DFT results

| Formula | Case | Method | Remark | Result |
|---|---|---|---|---|
| CH2CHOH adsorbed on the Cu(111) surface | - | detailed balance with unit sticking on rev-vdW-DF2 | this method missed its lab check on binding energies | log10 of the rate constant for desorption in s⁻¹ at 200 °C 11.5; log10 of the rate constant for desorption in s⁻¹ at 300 °C 12.2; log10 of the rate constant for desorption in s⁻¹ at 400 °C 12.7 |
| RuCl2⁻ + H dissociation channel of electron attachment to an isolated RuHCl2 molecule | - | ωB97M-V//ωB97X-D3(BJ) | not checked against measurements | thermochemical threshold at 0 K -0.49 eV |
| Wulff-shaped particle of cubic P-43m HfO2 | bare, from bulk and surface energies alone | PBEsol on r2SCAN+rVV10 geometries | the same calculation in r2SCAN+rVV10 missed its lab check; rests on films that keep their phase only while their symmetry is held; rough under about 2 nm | equivalent sphere diameter below which it is more stable than the monoclinic (P21/c) phase (at that phase's density) 1.1 nm |
| amorphous In-Ga-Zn oxide (In:Ga:Zn = 1:2:1) | O atom (neighbours Ga at 1.82 Å (which has 4 O), Zn at 1.89 Å (4 O), In at 2.04 Å (3 O); 3.11 Å from the defect) at an O vacancy (charge +1; the missing O was bonded to 1 In, 1 Ga and 1 Zn; nearest metals In at 1.9 Å, Zn at 2.0 Å, Ga at 2.6 Å, Ga at 3.7 Å and Ga at 3.9 Å) | DFT-r2SCAN | not checked against measurements; a learned potential made the glass; this form is never the stable one in HSE06 | isotropic ¹⁷O hyperfine constant a_iso -41.6 MHz; smallest-magnitude principal value of the ¹⁷O hyperfine tensor -30.3 MHz; ¹⁷O hyperfine coupling Ayy (intermediate-magnitude principal value) -30.7 MHz; principal value of A(¹⁷O) with the largest magnitude -63.8 MHz |
| the reaction Al(N(CH3)2)F2* → AlF2* + N(CH3)2* on Al-terminated RuAl(100) | - | r2SCAN+rVV10//rev-vdW-DF2 | this method puts whole depositions too far uphill | ΔEr (each adsorbed species calculated separately) 1.45 eV |
| tellurium atom replacing selenium in a free-standing 1T-PtSe2 monolayer | - | dielectric-dependent range-separated hybrid r2SCAN | - | equilibrium charge state at midgap 0.00 e; unique stable charge state 0.00 e |
| pristine Ru(0001) | (cyclopentadienyl)trimethoxohafnium adsorbed on a full inhibitor layer of acetylacetone (enol) (bound by Hacac → C5H7O2* + ½ H2; 2.5 per nm²), 10 Pa gas pressure, 1.57 nm² cell | transition-state theory on optB88-vdW//r2SCAN+rVV10 | not checked against measurements; with estimated vibrations | log10 θeq of the intact molecule at 250 °C, neglecting reactions -5.3 |
| TiN (100), bare | reaction RuO4 → RuO3* + O* at a full inhibitor layer of CF3COOH (bound by CF3COOH → C2O2F3* + ½ H2; 5.6 per nm²), 10 Pa gas pressure, 1.78 nm² cell | transition-state theory on r2SCAN+rVV10 | not checked against measurements; from a constrained structure, not a true saddle; its electronic state is in doubt; other bonds change too; the inhibitors move aside, over an unknown barrier; the product can fall back, so it assumes a further step that takes 1 s; the top may be a constrained point on the way into the layer; with estimated vibrations | log10 of the site-normalised net rate (s⁻¹) at 150 °C, parallel reactions not considered -14.1; log10 of the site-normalised net rate (s⁻¹) at 250 °C, parallel reactions not considered -11.4; log10 of the site-normalised net rate (s⁻¹) at 350 °C, parallel reactions not considered -11.0 |
| amorphous SiO2 with 4.1 OH/nm² | band of the antisymmetric Si-O stretch of O bonded to two Si (the higher in wavenumber of 2 such; one mode per cell) at the reacting site after the step O-H* + O-SiMe2(NMe2)* → (O)2SiMe2* + HNMe2 (earlier: SiMe2(NMe2)2 binds at O-H and loses NMe2 as HNMe2), 1.5 nm² per periodic cell | r2SCAN+rVV10 | one small patch, and a learned potential made the glass; the product may have lower forms | mean internuclear distance r of the bonds taking part in the stretch 1.633 Å; longitudinal Cartesian force constant between the bonded atoms 24.4 eV/Å²; weight of the assigned motion in the band 62 % |
| W(110) with one W atom 2.2 Å below the surface replaced by Si | - | rev-vdW-DF2 | this method missed its lab check on pure metals | substitution energy of Si for W relative to bulk Si and bulk W 0.63 eV; segregation energy E_seg with respect to the same type of site at a depth of 4.4 Å (negative if this site is favoured) 0.14 eV |
| gaseous Bi(OMe)3 | name: trimethoxobismuth | ωB97M-V//ωB97X-D3(BJ) | - | cation relaxation energy (E_relaxed − E_neutral geometry) -0.80 eV |
| Cu2O(100) with 5.6×10¹⁴ cm⁻² bridging OH (copper native oxide model) | reaction [C5H7O2]* + Ru(tmm)(CO)3 → [C5H7O2]Ru(tmm)(CO)2* + CO (Ru(tmm)(CO)3 = tricarbonyl(trimethylenemethane)ruthenium) at a full inhibitor layer of acetylacetone (enol) (bound by Hacac + OH* → C5H7O2* + H2O; 2.8 per nm²), less one molecule per cell,, in-plane cell area 1.43 nm² | r2SCAN+rVV10 | not checked against measurements | ΔE, separated reactants → adsorbed products 0.79 eV |